DFT results

| Crystal | Symmetry | System | Functional | Remark | Result |
|---|---|---|---|---|---|
| CaZnOS | P63mc | (11-20) surface, 3.7 Å film | GGA-PBEsol | - | electron affinity 2.36 eV |
| tetragonal Fe4Nb5Si4 | I4/m | neutral niobium on the silicon site, 26-atom cell, μi = μi(pure element) | r²SCAN+rVV10 | doubtful: it includes the strain energy of another functional's geometry | defect formation energy 4.42 eV |
| tetragonal CoRu4Ta2Ti3 | P4mm | - | LDA | - | density of states within about 0.2 eV of the Fermi level 0.919 states/eV per atom |
| D022 Al3Ta | - | arsenic substitutional on aluminum (site 2 of 2), 1 out of 27 | vdW-DF2 | doubtful: it includes the strain energy of another functional's geometry | substitution energy 1.94 eV |
| tetragonal CoIr2Ru | I4/mmm | - | GGA-PBEsol | - | bulk modulus 332 GPa |
| monoclinic Ga2Mg5 | C2/c | (001) surface plane, t_film = 11.3 Å | HSE12s | - | work function 3.85 eV |
| Ti2ZrHfS8 | - | antimony substitutional on titanium in a sheet, 1 out of 6 | PET-MAD-S 1.6 (machine-learned potential) | - | substitution energy 3.91 eV |
| tetragonal AlPtCoTi | I-4m2 | neutral titanium on the aluminum site, 32-atom cell, μi = μi(pure element) | PET-OMat-S (machine-learned potential) | - | defect formation energy 1.04 eV |
| tetragonal RuW2Ta3 | P4/mmm | (110) surface plane, t_film = 6.8 Å | HSEsol | - | calculated band gap 0.00 eV |
| Ba3La2Y2O9 | R3 | - | mBEEF | doubtful: it includes the strain energy of another functional's geometry | energy of formation -3.46 eV/atom |
| RuRbF6 | - | (11-20)-oriented film, ≈8 Å thick, F → Cl substitution at the outermost F sites | HSE | - | calculated band gap 2.52 eV |
| orthorhombic PbZnAsSb | I2_12_12_1 | - | LDA | - | volume 28.7 Å³/atom |
| HgGeS | - | (11-20)-oriented film, ≈9 Å thick, Ge → Si substitution at the outermost Ge sites | SOGGA | - | electron affinity 4.61 eV |
| triclinic Al4Au3AgS2Te6 | P1 | - | vdW-DF-cx | doubtful: it includes the strain energy of another functional's geometry | energy of formation -0.29 eV/atom |
| fluorite-type PuH2 | - | zirconium substitutional on plutonium, 1 out of 8 | GGA-PBEsol | not the ground state | lattice constant a 5.179 Å; mean distance from the doped site to its 8 nearest neighbours 2.089 Å; change in volume per atom -3.774 % |
| orthorhombic PdPtFe3Mn | Pmm2 | - | GGA-PBEsol | doubtful | energy of formation -0.04 eV/atom |
| tetragonal Ga2PBi | I-42d | - | HSE | - | calculated smallest direct gap 0.462 eV |
| orthorhombic In2NiY | Cmcm | zinc substitutional on nickel, 1 out of 8 | r²SCAN | - | lattice constant a 4.358 Å; lattice constant b 10.50 Å; lattice constant c 7.264 Å; mean distance from the doped site to its 9 nearest neighbours 2.909 Å; change in volume per atom 0.908 % |
| monoclinic V5Se2S2 | C2/m | - | GGA-PBEsol | - | density of states within about 0.2 eV of the Fermi level 0.655 states/eV per atom |
| Ca3PdCu | P21/m | (010) surface, 8.3 Å film | GGA-PBEsol | - | work function 2.98 eV |
| triclinic Hg2AgI5 | P1 | neutral mercury on the iodine site (site 4 of 5), cell size N_atoms = 32 | GGA-PBEsol | - | calculated widest gap near the Fermi level 0.646 eV; calculated gap between filled and empty levels 0.000 eV |
| U4Re7Si6 | Im-3m | neutral Si vacancy, 34-atom cell, from the pure elements | HSE | doubtful: it includes the strain energy of another functional's geometry | defect formation energy 4.37 eV |
| Co2Sr3O4Cl2 | - | (101)-oriented film, ≈8 Å thick, Co → Fe substitution at the outermost Co sites | HSE | - | ionization energy 4.14 eV |
| Hf2VS6 | R-3 | sheet, 1 layer | HSE06+D3(BJ) | - | ionization energy 6.69 eV |